DFT results

SiMe3(NMe2) adsorbed on Si(111), with one Cl on each top Si atom (coverage 0.87 per nm², intact) was studied in HSE06-D3//r2SCAN+rVV10 (remark: not checked against measurements), where its E_ads (negative for stable adsorption) equals -0.49 eV. Within r2SCAN+rVV10, HfCp2Me2 adsorbed on α-cristobalite SiO2(101) with 4.9 single silanols per nm² (adsorbed as the whole molecule, 0.61 per square nanometre) (remark: this method missed its lab check) is found to have an E_ads (negative for stable adsorption) of -0.86 eV.